Simulation summary

Calculations on HgBr₂ (P3m1, trigonal) (cell parameters taken from CdBr₂) with r²SCAN+rVV10 (remark: without LO-TO splitting) yield a highest optical phonon frequency at Γ of 156 cm-1.

Calculations on Ga₂LaMg (P4/mmm, tetragonal) with rev-vdW-DF2 yield a density of states N(E) averaged over approximately EF ± 0.2 eV of 0.481 states/eV per atom.

Calculations on NbTiSiC (P6₃mc, hexagonal) with LDA yield a V/N of 12.9 A^3/atom.

With optB88-vdW, we obtain for Ga₂Se₂S (Cm, monoclinic) (remark: doubtful: it includes the strain energy of another functional's geometry) a formation enthalpy of -0.62 eV atom⁻¹.

With HSE06, we obtain for RbPBr₆ (C2/m, monoclinic) (biaxially strained by +1.5% in the (001) plane) (remark: without LO-TO splitting) a highest optical phonon frequency at Γ of 373 cm-1.

Calculations on Ru₃TaGe₂ (P4/mmm, tetragonal) (+1.6% [001] uniaxial strain) with PBEsol yield a V/N of 14.2 A^3/atom.

With vdW-DF3-opt1, we obtain for Zr3Hf2NbN6 (P3m1) (on the lattice of Zr3Ti2NbN6) a density of states N(E) averaged over approximately EF ± 0.4 eV of 0.322 states/eV per atom.

With PBEsol, we obtain for Ga₂Au₂TeSe₃ (C2, monoclinic) a formation enthalpy of -0.26 eV atom⁻¹.